Computed values

With r²SCAN, we obtain for an O atom (bonded to 1 In and 2 Zn; to 2 In and 2 Zn without the defect; 3.48 Å from the defect) at interstitial H (charge -1; as a hydroxyl; nearest metals Zn at 2.6 Å, Zn at 2.7 Å, Ga at 2.7 Å, In at 2.8 Å and Ga at 2.9 Å) in amorphous In-Ga-Zn oxide (In:Ga:Zn = 1:3:2) (remark: such values missed their lab check; a learned potential made the glass; metals trap two of the electrons, and in HSE06 such forms are almost never as stable as charge +1; the sign means little, as η is near 1) a quadrupole coupling C_Q of ¹⁷O of 1.92 MHz and a field-gradient asymmetry η of 0.91.
With r²SCAN, we obtain for an O atom (bonded to 2 Ga and 1 Zn; 3.53 Å from the defect) at an O vacancy holding one H (charge -1; as H on metal; the missing O was bonded to 2 In, 1 Ga and 1 Zn; nearest metals Ga at 1.6 Å, In at 2.1 Å, In at 2.2 Å, Zn at 2.9 Å and Zn at 3.0 Å) in non-crystalline In–Ga–Zn oxide with [In]:[Ga]:[Zn] = 3:2:1 (remark: such values missed their lab check; a learned potential made the glass; it may ionize in a larger cell; metals trap two of the electrons, and in HSE06 such forms are almost never as stable as charge +1) a quadrupole coupling C_Q of ¹⁷O of 5.44 MHz and a field-gradient asymmetry η of 0.34.